{"compound": "bare Cu(111) versus amorphous Si3N4 with surface densities of 4.3 nm⁻² NH2 and 4.3 nm⁻² NH", "system": "initial uptake of tetrakis(tert-butoxo)hafnium after the inhibitor 3-hexyne (100 Pa; a full layer wherever it stays), gas-phase precursor at a pressure of 10 Pa", "method": "transition-state theory on optB88-vdW//r2SCAN+rVV10 (no better than guessing on published processes)", "remark": "r2SCAN+rVV10 missed its lab check on sticking probabilities; first steps on ideal surfaces, not a film's selectivity; one patch of a glass that a learned potential made; the limits are for a further step that takes 1 s or no time; the slab has a lower form; this approach missed its lab check on selectivity; uptake on Cu(111) is rough", "lower limit of log10 r_uptake(Cu(111)) − log10 r_uptake(Si3N4) at 250 °C": -3.7, "lower limit of log10 r_uptake(Cu(111)) − log10 r_uptake(Si3N4) at 350 °C": -4.7, "upper limit of log10 of the uptake rate on Cu(111) over that on Si3N4 at 250 °C": -0.7, "upper limit of log10 of the uptake rate on Cu(111) over that on Si3N4 at 350 °C": -0.3}